First-principles data

the reaction cyclo[CH(SiI)CHCHCHCH]* → (Cp)* + SiI* on Si-terminated Mo5Si3(110) by harmonic transition-state theory on optB88-vdW//rev-vdW-DF2 (remark: the same calculation in rev-vdW-DF2 missed its lab check on barriers; a bond is so stretched that an adsorbate may be little more than its pieces; the barrier may be far too high, as the path may not begin at the reactant's lowest pose) => log10 of the forward rate constant in s⁻¹ (200 °C) 7.9, log10 of the forward rate constant in s⁻¹ (300 °C) 9.0, log10 of the forward rate constant in s⁻¹ (400 °C) 9.8
Cl-terminated Ge(100)-(2×1) (one Cl per dimer atom), recoil ejection of GeCl from the surface, kick 50° from the outward normal at a random open azimuth to the group GeCl as a whole, which has 3 Ge-Ge bonds to the surface and whose Ge lies 2.03 Å below the highest atom, 1.28 nm² cell at 0 K, one trajectory after a recoil of 10.4 eV by r²SCAN molecular dynamics => rise of the GeCl (at 148.96 fs) 3.50 Å, rise of the GeCl (at 174.03 fs) 4.00 Å, rise of the GeCl (at 203.47 fs) 4.50 Å, rise of the GeCl (at 243.37 fs) 5.02 Å, rise of the GeCl (at 288.73 fs) 5.52 Å
ZrCp(NMe2)3 adsorbed on Si(100)-(2×1), with one F on each dimer atom, coverage 0.85 per nm², reacted: split into ZrC9H17N2F (with F from the surface, on F) and C2H6N (on Si), 1 Zr-N bond opened by r²SCAN+rVV10 (remark: not checked against measurements; other products may be lower) => reactive adsorption energy from the gas (negative if exothermic) -1.88 eV
amorphous GeS2, one triplet O2 molecule, at one cell's lowest site, centred 3.1 Å from the nearest atom of the undisturbed glass, closest contact O to S 3.09 Å by r²SCAN on r²SCAN+rVV10 geometries (remark: not checked against measurements; a learned potential made the glass; the search can miss sites where the gas takes an electron or reacts) => solution energy (from the free gas, negative if bound) 0.03 eV
the gas-phase dissociation La(SiMe3)Cl2 → La(SiMe3)Cl + Cl by B2GP-PLYP-D3(BJ)//ωB97X-D3(BJ) (remark: not checked against measurements) => bond dissociation energy at 0 K 5.43 eV
*CH3CH2OH → *CH3CH2O + *H on C6H6*-precovered Mo(110), 1.7 C6H6* nm⁻², 1.75 nm² cell by RPBE//rev-vdW-DF2 (remark: not checked against measurements) => reaction energy (each species adsorbed separately) -1.39 eV
amorphous oxide with a metal composition of In:Ga:Zn = 1:4:1, Zn atom (with a share of the trapped electrons; neighbours O at 1.98, 2.00 and 2.12 Å; nearest metal Ga at 2.47 Å; 1.71 Å from the defect) at an O vacancy (charge 0; the missing O was bonded to 1 In, 2 Ga and 1 Zn; nearest metals Ga at 1.5 Å, Zn at 1.7 Å, Ga at 2.3 Å, In at 2.3 Å and Ga at 3.5 Å) by LAK on r²SCAN geometries (remark: such values missed their lab check; a learned potential made the glass) => quadrupole coupling C_Q of ⁶⁷Zn 14.6 MHz, field-gradient asymmetry η 0.89
surface reaction ZrBr4* + AlH2* → AlH2Br* + ZrBr3* on an Al-terminated (110) slab of D0_23 ZrAl3 by rev-vdW-DF2 (remark: this method puts whole depositions too far uphill) => reaction energy (each species adsorbed separately) 0.23 eV
the reactant complex of the gas-phase protolysis GeCl(OH)3 + H2O → Ge(OH)4 + HCl, singlet by ωB97X-D3(BJ) => entropy at 298 K and 1 bar relative to the separated reactants -136.3 J/(mol K), total Hirshfeld charge on the first reactant's atoms -0.05 e
zinc blende SiC, ruthenium replacing silicon, 3C polytype, charge +1, spin 1/2, about D2d symmetry by PBEsol on HSE06 geometries => net spin on all the C atoms 0.28 electrons, net spin on all the Ru atoms 0.55 electrons, net spin on all the Si atoms 0.17 electrons
TaN(001)/m-HfO2(001)/TaN(001) MIM structure, N atom (bonded to 3 Ta at 2.06 to 2.68 Å and 2 Hf at 2.10 to 2.15 Å; 0.8 Å from the defect's centre; 1.5 Å into the monoclinic HfO2(001) from the electrode's outer plane) at an O vacancy (1.9 Å into the monoclinic HfO2(001) from the electrode's outer plane) in a stack by LAK ΔSCF on r²SCAN geometries (remark: atoms' shifts narrowly missed their lab check; one small model of the interface; the stack has a lower, rebuilt form; atoms move off their sites) => core-level N 1s binding-energy shift (relative to the same atom without the defect) -0.85 eV
antipolar orthorhombic (Pbca) ZrO2 with La on 6.25% of the cation sites and H on 3.12% of the anion sites, stress-free, one quasi-random Zr30La2O62H2 cell by DFT-PBEsol (remark: not checked against measurements) => shortest edge of the pseudocubic cell 5.054 Å, middle edge of the pseudocubic cell 5.108 Å, longest edge of the pseudocubic cell 5.268 Å
a bilayer of GaSe-type GaInS2 (S-Ga-In-S from the bottom) on SnS2 in AbC CbbC stacking, sites lettered from the bottom, anions in capitals, strained to a common lattice by HSE06-D3(BJ) on r²SCAN+rVV10 geometries (remark: not checked against measurements; sensitive to the layer spacing, which this method didn't relax) => energy relative to AbC AccA stacking 105.03 meV per unit cell
Co(0001) (clean surface), N atom (bonded to 3 Si, and to Co of the surface) of intact adsorbed trisilylamine, coverage 1.19 per nm² by RPBE ΔSCF on r²SCAN+rVV10 geometries (remark: not checked against measurements; at best metastable, as a reacted form is lower) => core-level N 1s binding-energy shift (relative to N bonded to 3 Si in gaseous SiH3(NSi2H6), after adding the adsorbate-free surface's work function) -1.71 eV
AlN, scandium replacing aluminum next to beryllium replacing aluminum, charge 0, C1 symmetry, atom: the defect's Be, with 3 N as neighbours by DFT (r2SCAN) => on-site force constant (stiffest axis, with all other atoms held) 15.3 eV/Å², on-site force constant (middle axis, with all other atoms held) 13.2 eV/Å², on-site force constant (softest axis, with all other atoms held) 6.95 eV/Å²
the gas-phase oxidative addition Pt(CH2CHCH2)2 + H2O → PtH(CH2CHCH2)2(OH) by transition-state theory with Eckart tunneling on PW6B95-D3(BJ)//ωB97X-D3(BJ) (remark: the same calculation in ωB97M-V missed its lab check on rates; part of the path wasn't followed, so the barrier may be higher; may be far slower at low pressure) => log10 of the rate constant in cm³ molecule⁻¹ s⁻¹ (100 °C, high-pressure limit) -40.7, log10 of the rate constant in cm³ molecule⁻¹ s⁻¹ (200 °C, high-pressure limit) -34.8, log10 of the rate constant in cm³ molecule⁻¹ s⁻¹ (300 °C, high-pressure limit) -30.8, log10 of the rate constant in cm³ molecule⁻¹ s⁻¹ (400 °C, high-pressure limit) -28.1
GaN(10-10), with one NH2 on each top Ga and one H on each top N, band of the symmetric C-H stretch of CH3 bonded to Si (3 modes per cell) at the reacting site after the step N-H* + SiMe3(NMe2) → N-SiMe3* + HNMe2, 1.0 nm² cell by DFT-PBEsol (remark: not checked against measurements; another conformer than in r2SCAN+rVV10; the product may have lower forms; rough, from few k-points) => infrared intensity (per cell, summed over both in-plane directions) 37 km/mol
amorphous In-Ga-O with In:Ga = 2:1, O atom (bonded to 2 In and 1 Ga; 3.19 Å from the defect) at interstitial H (charge -1; as a hydroxyl; nearest metals Ga at 2.4 Å, In at 2.5 Å, In at 2.6 Å, In at 2.6 Å and In at 2.9 Å) by DFT (r2SCAN) (remark: such values missed their lab check; a learned potential made the glass; it may ionize in a larger cell; metals trap two of the electrons, and in HSE06 such forms are almost never as stable as charge +1) => quadrupole coupling C_Q of ¹⁷O 4.82 MHz, field-gradient asymmetry η 0.38
bare Pt(111), ordered monolayer of the amine C8H19N (R-NH2 → RNH2*, R = octyl), 4.28 molecules per nm², 2 per cell by optB88-vdW on rev-vdW-DF2 geometries (remark: not checked against measurements; noisy by about 0.05 eV) => work function of the uncoated surface 5.99 eV
amorphous InGaZnO4 surface with 6.9 OH groups per nm², band of the antisymmetric Si-O stretch of O bonded to C and Si (mixed with the O-C stretch of CH2 bonded to C and O; skeletal bend at Si bonded to four O; one mode per cell) at the reacting site after the step O-H* + Si(OEt)4 → O-Si(OEt)3* + EtOH, 1.2 nm² cell by rev-vdW-DF2 (remark: such values missed their lab check in r2SCAN+rVV10; one small patch, and a learned potential made the glass; the product may have lower forms) => harmonic wavenumber 756 cm-1
amorphous oxide with a metal composition of In:Ga:Zn = 1:3:2, O atom (bonded to 1 In and 3 Zn; to 1 In and 2 Zn without the defect; 3.78 Å from the defect) at an O vacancy holding one H (charge -1; as H on metal; the missing O was bonded to 2 Ga and 1 Zn; nearest metals Ga at 1.5 Å, Ga at 1.7 Å, Zn at 2.3 Å, Ga at 3.2 Å and Ga at 3.3 Å) by DFT (r2SCAN) (remark: not checked against measurements; a learned potential made the glass; metals trap two of the electrons, and in HSE06 such forms are almost never as stable as charge +1; without the cell's charged background, about 0.2 eV higher per unit of positive charge; with the core hole its sign may differ) => initial-state O 1s binding-energy shift (relative to its element's mean in the defect-free film) 0.26 eV, initial-state O 1s binding-energy shift (relative to the same atom without the defect) 0.17 eV
amorphous oxide with a metal composition of In:Ga:Zn = 3:2:1, O vacancy with one H 3.4 Å away (charge 0; as H on metal; the missing O was bonded to 1 Ga and 3 Zn; the metals nearest to the vacant site are Zn at 1.7 Å, Ga at 1.8 Å, Zn at 2.0 Å, In at 3.2 Å and Ga at 3.5 Å) by DFT (r2SCAN) (remark: not checked against measurements; a learned potential made the glass; this form is never the stable one in HSE06) => standard deviation of the whole ESR pattern from In, Ga and H hyperfine splittings 64.7 mT, standard deviation of the whole ESR pattern from In, Ga and H hyperfine splittings (without the nucleus that adds most) 7.4 mT, participation ratio of the spin (as a share of a cell of about 170 atoms) 0.042
atomic sulfur adsorbed on the Al–Rh-terminated (110) surface of RhAl, 1.3 S atoms/nm², most stable site by BEEF-vdW on rescaled rev-vdW-DF2 geometries (remark: the same calculation in rev-vdW-DF2 missed its lab check on pure metals) => adsorption energy (S taken from gaseous H2S minus H2, negative if exothermic) -1.38 eV
amorphous oxide with a metal composition of In:Ga:Zn = 1:2:1, O atom (neighbours Ga at 1.78 Å (which has 4 O), Ga at 1.80 Å (4 O); 3.77 Å from the defect) at an O vacancy (charge 0; the missing O was bonded to 1 In and 2 Ga; nearest metals Ga at 1.4 Å, Ga at 1.5 Å, In at 3.3 Å, In at 3.4 Å and Ga at 3.5 Å), 1 eV broadening, energy scale calibrated to ZnO's measured peak by r²SCAN with a full core hole (remark: not checked against measurements; a learned potential made the glass; includes a lasting rearrangement of the glass) => peak cross-section of the O K-edge absorption (1st of 4 peaks) 0.98 Mb, peak cross-section of the O K-edge absorption (2nd of 4 peaks) 0.83 Mb, peak cross-section of the O K-edge absorption (3rd of 4 peaks) 0.43 Mb, peak cross-section of the O K-edge absorption (4th of 4 peaks) 0.44 Mb